According to harmonic transition-state theory on optB88-vdW//rev-vdW-DF2, the reaction Ir(cod)* + O* → Ir* + cyclo[CH(O)CH2CH2CHCHCH2CH2CH]* on Ir(111) (cod: 1,5-cyclooctadiene) (remark: the same calculation in rev-vdW-DF2 missed its lab check on barriers; only an estimate, as no saddle converged) has a log10 of the forward rate constant in s⁻¹ at 200 °C, per site at unit coverages of -19.5, a log10 of the forward rate constant in s⁻¹ at 300 °C, per site at unit coverages of -13.9, a log10 of the forward rate constant in s⁻¹ at 400 °C, per site at unit coverages of -10.0 and a log10 of the backward rate constant in site⁻¹ s⁻¹ at 300 °C and unit coverages of 2.0.

According to DD-PBE0, interstitial O in amorphous In-Ga-Zn oxide (In:Ga:Zn = 3:1:1) (at a site where it rests at charge 0 as a peroxide ion, with O bonded to In at 2.26 Å, In at 2.29 Å, In at 2.31 Å, and O bonded to In at 2.27 Å, In at 2.28 Å) (remark: a learned potential made the glass; not checked against measurements, and a related check on crystals missed; one site in one model) has a transition level (-2/0) below E_c of 0.51 eV and a transition level (-2/0) above E_v of 2.27 eV.

According to collision-limit rate theory on ωB97M-V//ωB97X-D3(BJ), vapor-phase SiCl₂ insertion into a bond of HfCl₄ producing Hf(SiCl₃)Cl₃ (remark: this method missed its lab check on rates; no saddle was found, and the real rate may be far lower; may be far slower at low pressure; the bond is only partly broken in the product) has a log10 of an upper bound on the high-pressure-limit rate coefficient in cm³ molecule⁻¹ s⁻¹ at 100 °C of -10.4, a log10 of an upper bound on the high-pressure-limit rate coefficient in cm³ molecule⁻¹ s⁻¹ at 200 °C of -11.2, a log10 of an upper bound on the high-pressure-limit rate coefficient in cm³ molecule⁻¹ s⁻¹ at 300 °C of -11.7 and a log10 of an upper bound on the high-pressure-limit rate coefficient in cm³ molecule⁻¹ s⁻¹ at 400 °C of -12.0.

According to HISS, Mn_Ga in indium gallium zinc oxide (InGaZnO₄) (P2/m) (ordered cations, spin moment of 3 μB in the +1 charge state and 4 μB in the 0 charge state) (remark: such values missed their lab check) has a Franck–Condon shift d_FC in charge state +1, from the geometry of charge state 0 of 1.24 eV, a Huang–Rhys S of the final charge state +1 after a vertical transition at the geometry of charge state 0 of 33, a ħω_eff, charge state q = +1, along the +1/0 configuration coordinate of 33 meV, a Franck–Condon shift d_FC in charge state 0, from the geometry of charge state +1 of 1.51 eV, a Huang–Rhys S of the final charge state 0 after a vertical transition at the geometry of charge state +1 of 42 and a ħω_eff, charge state q = 0, along the +1/0 configuration coordinate of 33 meV.